First-principles data

CHNH2(a) → NH2(a) + CH(a) on the ruthenium (10-11) surface
functional: RPBE//rev-vdW-DF2
intrinsic activation energy of the surface step, from the adsorbed reactant: 0.96 eV

SiH3N(CH3)2* → SiH2N(CH3)2* + H* on Mo(111)
functional: rev-vdW-DF2
remark: this method missed its lab check; it probably has a faster way to split
intrinsic activation energy of the surface step, from the adsorbed reactant: 0.02 eV
transition-state energy relative to the gas-phase reactant: -2.26 eV

RhH(PF3)2* → Rh(PF3)2* + H* on Rh(111)
functional: rev-vdW-DF2
remark: this method missed its lab check; a bond is so stretched that an adsorbate may be little more than its pieces; a ligand is bound by another atom than usual
intrinsic activation energy of the surface step, from the adsorbed reactant: 0.13 eV